DFT results

At the revPBE level, the SnSi3 (001) surface in Pmma (11.4 Å layer with hydrogen surface passivation) shows a density of states N(E) averaged over approximately EF ± 0.2 eV of 0.038 states/eV per atom and an excess energy per unit surface area vs. the bulk and free H2 molecules of 0.556 J/m2.
According to PBEsol, the Na2Li4InSb (10-10) surface in R-3m (6.9 Å thick film) has a density of states N(E) averaged over approximately EF ± 0.2 eV of 0.410 states/eV per atom.
According to optB88-vdW, a (0001)-oriented film of Zr3Al (thickness ~10 Å, Na replacing the outermost Zr atoms) has a density of states N(E) averaged over approximately EF ± 0.2 eV of 0.939 states/eV per atom.
At the LDA level, a sheet of NbBiCl in P3m1 (4 layers) (remark: doubtful: the differences between the cells may be largely numerical noise or rounding) shows a density of states N(E) averaged over approximately EF ± 0.2 eV of 0.577 states/eV per atom.